Computed values

We ran transition-state theory on optB88-vdW//r2SCAN+rVV10 on the reaction TiCl4 → TiCl4* (between the inhibitors) at a full inhibitor layer of butanethiol (bound by BuSH → C4H9S* + ½ H2; 5.7 per nm²), less one molecule per cell, on bare ruthenium(0001) (in-plane cell area 1.57 nm², pressure of the gas 10 Pa) (remark: not checked against measurements; each molecule is taken to wait as the bound ion; from a constrained structure, not a true saddle; the inhibitors move aside, over an unknown barrier; the top may be a constrained point on the way into the layer; with estimated vibrations) and found that its log10 of the reverse rate constant in s⁻¹ (250 °C) is -1.5 and its log10 of the reaction probability per collision (250 °C) is -2.2. We ran RPBE//rev-vdW-DF2 on Ni(CH2CHCH2)Cp adsorbed on Ni/Si-terminated NiSi(010) (axes b < a < c) (remark: the same calculation in rev-vdW-DF2 missed its lab check) and found that its formation energy (against Ni(CH2CHCH2)Cp(g)) is -0.65 eV and its formation energy (against Ni(s), CH4(g) and H2(g)) is 9.98 eV. When the gas-phase dissociation HfCl2(OiPr)⁺ → HfCl(OiPr)⁺ + Cl is calculated with ωB97M-V//ωB97X-D3(BJ) (remark: not checked against measurements), the dissociation energy at 0 K is 4.89 eV. When a Ga atom (bonded to 4 O; 3.14 Å from the defect) at interstitial H (charge -1; as a hydroxyl; nearest metals Ga at 2.4 Å, Zn at 2.6 Å, In at 2.7 Å, In at 2.7 Å and Zn at 3.0 Å) in a-In–Ga–Zn–O with cation ratio In:Ga:Zn = 1:3:6 is calculated with DFT (r2SCAN) (remark: such values missed their lab check; a learned potential made the glass; metals trap two of the electrons, and in HSE06 such forms are almost never as stable as charge +1), the quadrupole coupling C_Q of ⁷¹Ga is 21.2 MHz and the field-gradient asymmetry η is 0.43. We ran DFT (r2SCAN) on an O atom (bonded to 4 In at 2.13 to 2.37 Å) in a-In–Ga–Zn–O with cation ratio In:Ga:Zn = 4:1:1 (sample 2, generated by quenching, no defect introduced) (remark: such values missed their lab check; a learned potential made the glass) and found that its quadrupole coupling C_Q of ¹⁷O is -2.60 MHz and its field-gradient asymmetry η is 0.48. When the reaction MoCl5 → MoCl4* + Cl* at a full inhibitor layer of methanesulfonic acid (bound by MeSO3H + OH* → CH3SO3* + H2O; 3.6 per nm²) on amorphous Al2O3 with 7.2 OH per nm² (1.11 nm² cell, gas at 10 Pa) is calculated with transition-state theory on optB88-vdW//r2SCAN+rVV10 (remark: not checked against measurements; a surface atom is drawn up, over an unknown barrier; one patch of a glass that a learned potential made; the product can fall back, so it assumes a further step that takes 1 s; the slab has a lower form; with estimated vibrations), the log10 of the net rate per site in s⁻¹, ignoring competing reactions (250 °C) is -17.7, the log10 of the net rate per site in s⁻¹, ignoring competing reactions (400 °C) is -14.4 and the log10 of the net rate per site in s⁻¹, ignoring competing reactions (550 °C) is -13.8. We ran r2SCAN+rVV10 on trimethylaluminium adsorbed on bare molybdenum(110) (supercell area of 1.12 nm²) (remark: a lower, reacted state exists) and found that its change in the cell's dipole moment on adsorption (positive if its positive end points outward) is 0.41 e Å, its change in work function on adsorption is -0.70 eV, its zero-point correction to the adsorption energy is -0.01 eV and its harmonic entropy of adsorption (250 °C, 1 bar) is -218 J/(mol K). We ran DFT (r2SCAN) on a free-standing 1.17 nm thick (001) film of WSi2 (space group I4/mmm) (9 atomic layers, both faces Si-terminated and cut 1.29 Å above the next W layer, 300 K, current along [010], by projection on atomic spheres) and found that its share of the ballistic conductance (layer 1 from the top, Si) is 8.9 %, its share of the ballistic conductance (layer 2 from the top, W) is 28.9 %, its share of the ballistic conductance (layer 3 from the top, Si) is 0.9 %, its share of the ballistic conductance (layer 4 from the top, Si) is 2.0 % and its share of the ballistic conductance (layer 5 from the top, W) is 18.6 %. When an O vacancy in a stack of monoclinic ZrO2(010) between TiN(001) electrodes (7.2 Å from the electrode's outer plane at interface 1, in the monoclinic ZrO2, at a site bonded to 3 Zr, 9.2×10¹³ per cm²) is calculated with LAK (remark: one site in one model), the charge state at the electrode's Fermi level is 0.00 e and the number of Bader electrons that the electrode gains from the defect is 0.07. We ran ωB97M-V/SMD//B3LYP-D4 with no outer waters on aqueous [Ru(C2H3O3)(H2O)4]²⁺ (octahedral, doublet, ligand bound by 1 alcohol OH and 1 carboxyl O, protonated at coordinated alcohol O; ligand, in any protonation state: glycolate) and found that its Wiberg bond order from Ru to the ligand's carboxyl O is 0.56, its Wiberg bond order from Ru to the ligand's alcohol OH is 0.34, its lowest Wiberg bond order from Ru to water is 0.34 and its highest Wiberg bond order from Ru to water is 0.39. We ran DFT (r2SCAN) on a Si-on-N substitution in wurtzite AlN (net magnetization 0 μB (q = +5), 1 μB (q = +4), metastable geometry for q = +4) (remark: the same atoms are lower as another defect; it has rearranged away from the named sites; one charge is never the lowest (negative U); an unsure charge correction) and found that its mass-weighted displacement ΔQ between the charge states (+5/+4) is 7.15 amu^½ Å and its largest displacement of an atom between the charge states (+5/+4) is 0.94 Å. When interstitial Li in amorphous Si<sub>2</sub>N<sub>2</sub>O (midgap Fermi level) is calculated with DD-PBE0 on r2SCAN geometries (remark: not checked against measurements; a learned potential made the glass; the guest binds to a flaw of the glass in some cells), the most stable charge state is 1 e. We ran ωB97M-V//ωB97X-D3(BJ) on gaseous SeMe(SiH3) (name: methyl(silyl)selenium) and found that its Se 4p share of the extra electron's orbital in the fragmented anion is 86 %, its C 2p share of the extra electron's orbital in the fragmented anion is 6 %, its H 1s share of the extra electron's orbital in the fragmented anion is 5 % and its root-mean-square radius of the extra electron's orbital in the fragmented anion is 1.9 Å. We ran ωB97M-V without VV10//ωB97X-D3(BJ) on gaseous RhCp(CO)(SMe2) (name: carbonyl(cyclopentadienyl)(dimethyl sulfide)rhodium) (remark: not checked against measurements) and found that its mean static electronic polarizability is 22.6 Å³. We ran HSE06 ΔSCF on an O atom (bonded to 2 Si at 1.60 to 1.61 Å with an angle of 131°; 4.4 Å from the defect's centre; 2.0 Å into the amorphous SiO2 from the interface) at an O vacancy (charge +2; 0.7 Å into the amorphous SiO2 from the interface) in a stack of orthorhombic Hf0.5Zr0.5O2(100) on amorphous SiO2 (remark: atoms' shifts narrowly missed their lab check; one small model of the interface; the alloy is an ordered stand-in; atoms move off their sites; not converged with the cell's size) and found that its core-level O 1s binding-energy shift (relative to the same atom without the defect) is 0.86 eV. When the reaction Ru(chd)(CO)3 → C9H7O3Ru* + H* (by C-H scission, on the surface's metal atoms; Ru(chd)(CO)3 = tricarbonyl(1,3-cyclohexadiene)ruthenium) at a full inhibitor layer of butylphosphonic acid (bound by BuPO3H2 → PC4H10O3* + ½ H2; 5.6 per nm²), less one molecule per cell, on clean TiN(100) surface (supercell area of 1.78 nm²) is calculated with optB88-vdW//r2SCAN+rVV10 (remark: not checked against measurements; from a constrained structure, not a true saddle), the transition-state energy (relative to the separated reactants) is 3.04 eV, the activation barrier (from the adsorbed state) is 3.81 eV and the shift of the transition-state energy by the inhibitor (inhibited less uninhibited surface, each at its best site) is 3.21 eV. We ran ωB97M-V/C-PCM//B3LYP-D4 on the aqueous cleavage of the Sn-O bond of Sn(CH3)(OH)2-OSn(OH)2CH3 (a cluster model of a tin-oxo resist) by acetic acid (microsolvated by 3 additional H2O, etchant at 1 M, associative route (new group binds the metal first), not the lowest identified) (remark: this method missed its lab check; rough, as a constrained structure stands in for a saddle; the metal has fewer neighbors than in many solids, so may react far more easily than its film; the metal may hold too few waters; ωB97M-V's barriers on metals are below measured ones; forms with a further bridge, which can be much lower, were left out) and found that its Gibbs energy barrier at 25 °C (largest rise from the reactants or any minimum reached first) is 40.8 kJ/mol. When a Si atom (in C2H6ClSi; bonded to 2 C and Cl, and to O of the surface) of the adsorbed product of the step O-H* + SiMe3Cl → O-SiMe2Cl* + CH4 on non-crystalline SiO<sub>2</sub> carrying 4.1 OH per nm² of surface (coverage 0.69 × 10¹⁴ cm⁻²) is calculated with HSE06 ΔSCF on r2SCAN+rVV10 geometries (remark: its lab check passed, but had no case like this; one small patch, and a learned potential made the glass; the surface is metastable, as it has a lower form; the product may have lower forms), the core-level Si 2p3/2 binding energy (from the vacuum level of the adsorbate-free surface, calibrated to one measured line) is 107.88 eV and the core-level Si 2p3/2 binding-energy shift (relative to the substrate's own line) is -1.03 eV. When the reaction Al(Me-amd)Cl* → AlCl* + Me-amd* on Al-terminated RuAl(100) (Me-amd: N,N'-dimethylacetamidinate) is calculated with optB88-vdW//rev-vdW-DF2 (remark: the same calculation in rev-vdW-DF2 missed its lab check), the activation barrier from the adsorbed reactant is 0.57 eV. We ran DFT (r2SCAN) on Au (space group Fm-3m, cubic) (under uniaxial tension along [100], all other stress components relaxed) (remark: not checked against measurements; approximate; only a few wavevectors were tested) and found that its true stress at the first instability (an elastic one) is 3.53 GPa and its engineering tensile strain at the first instability is 7.5 %. When Mg in place of Al at the 180° domain wall on (21-30) in wurtzite AlN (an IDB* with a kink every 2½ cells, whose step moves those kinks, charge -1, one defect per 123 Å² of wall) is calculated with HSE06 on r2SCAN+rVV10 geometries (remark: not checked against measurements; uncorrected for its images' field, which can attract the wall), the binding energy to the wall (positive if they attract) is 0.070 eV and the size of its energy difference between the two domains is 0.000 eV. When the gas-phase dissociation GeCl2(NEtMe)⁻ → GeCl2⁻ + NEtMe is calculated with ωB97M-V//ωB97X-D3(BJ) (remark: not checked against measurements), the dissociation energy at 0 K is 2.78 eV. We ran DFT (r2SCAN) on an H at an O vacancy site in amorphous In Zn oxide with In and Zn in the atomic ratio 1:5 (In–H configuration (1.73 Å), 2.90 Å between H and the closest O, charge state q = -1) (remark: a learned potential made the glass; this method's wavenumbers just missed their lab check) and found that its highest harmonic wavenumber of H is 1714 cm-1 and its Bader charge of H is -0.40 e. We ran hybrid DFT (HSE06) on a Si dangling bond (backed by one Ge, one O and one Si) near the interface of HfO2/SiO2 on Si0.75Ge0.25(001) strained to Si (0.6 Å into the Si0.75Ge0.25 from interface 1, the upper (001) face of Si0.75Ge0.25 against SiO2) (remark: one site in one model; this method missed its lab check) and found that its isotropic Si-29 hyperfine coupling of the atom with the most spin (charge state 0) is -497.6 MHz. When the gas-phase reaction Si(CH3)3(OCH(CH2N(CH3)2)(CH3)) → Si(CH3)3(OCH(CH2NCH3)(CH3)) + CH3 is calculated with ωB97M(2)//PBE0-D3(BJ) (remark: not checked against measurements), the reaction enthalpy at 298 K is 330.2 kJ/mol. We ran DFT (r2SCAN) on polar Pca2₁ Hf<sub>0.5</sub>Zr<sub>0.5</sub>O<sub>2</sub> containing La on 6.25% of cation sites together with compensating O-site vacancies on 1.56% of O sites (coherent with the (001) plane of the polar phase at +2% biaxial strain, in its own most stable orientation, one SQS supercell (Hf<sub>15</sub>Zr<sub>15</sub>La<sub>2</sub>O<sub>63</sub>)) (remark: not checked against measurements) and found that its calculated band gap (counting any defect levels) is 4.01 eV. When aqueous [Cr(C2H4NO2)(H2O)4]²⁺ (octahedral, quartet, ligand bound by 1 amine N and 1 carboxyl O; ligand, in any protonation state: glycinate) is calculated with ωB97M-V/SMD//B3LYP-D4 with 12 explicit outer waters, the total intrinsic atomic orbital charge on the outer waters is 0.68 e. We ran CCSD(T)//PBE0-D3(BJ) on the gas-phase reaction BFCl2 → BCl2 + F (remark: not checked against measurements) and found that its bond dissociation enthalpy at 298 K is 686.4 kJ/mol. We ran DFT (r2SCAN) on an In atom (with a share of the trapped electrons; neighbours O at 2.14, 2.17, 2.19 and 2.46 Å; nearest metal Zn at 2.54 Å; 1.52 Å from the defect) at an O vacancy (charge 0; the missing O was bonded to 1 In and 3 Zn; nearest metals In at 1.5 Å, Zn at 1.5 Å, Zn at 2.4 Å, Zn at 2.9 Å and In at 3.5 Å) in a-In–Ga–Zn–O with cation ratio In:Ga:Zn = 5:1:6 (remark: not checked against measurements; a learned potential made the glass; it may ionize in a larger cell; with the core hole its sign may differ) and found that its initial-state In 1s binding-energy shift (relative to its element's mean in the defect-free film) is 0.05 eV and its initial-state In 1s binding-energy shift (relative to the same atom without the defect) is 0.46 eV. When outward diffusion of C at the Si-terminated IrSi(011) surface (axes b < a < c, 1.3 C atoms/nm², from its most stable site 2.15 to 4.3 Å deep to that up to 2.15 Å deep) is calculated with RPBE + harmonic transition-state theory on rescaled rev-vdW-DF2 geometries and vibrations (remark: not checked against measurements; a whole plane shifted sideways, so it may depend on the slab's size), the log10 of the rate constant in s⁻¹ (200 °C) is -2.6, the log10 of the rate constant in s⁻¹ (300 °C) is 0.2 and the log10 of the rate constant in s⁻¹ (400 °C) is 2.1. When the reaction SiF3I* → SiF2I* + F* on Si-terminated NiSi2(111) is calculated with harmonic transition-state theory on RPBE//rev-vdW-DF2 (remark: the path may rise further; only an estimate, as no saddle converged), the log10 of the backward rate constant in s⁻¹ (300 °C, per site at unit coverages) is 0.5 and the log10 of the reaction probability per collision from the gas (300 °C) is -12.7. When WOCl4 adsorbed on a full inhibitor layer of butanethiol (bound by BuSH → C4H9* + S* + ½ H2; 2.7 per nm²), less one molecule per cell, on bare W(110) (1.48 nm² cell) is calculated with transition-state theory on r2SCAN+rVV10 (remark: not checked against measurements; with estimated vibrations), the Arrhenius activation energy of molecular desorption (400 °C) is 3.83 eV, the log10 of the prefactor of molecular desorption in s⁻¹ (400 °C) is 17.7, the log10 of the rate constant of molecular desorption in s⁻¹ (250 °C) is -19.2, the log10 of the rate constant of molecular desorption in s⁻¹ (400 °C) is -11.0 and the log10 of the rate constant of molecular desorption in s⁻¹ (550 °C) is -5.8.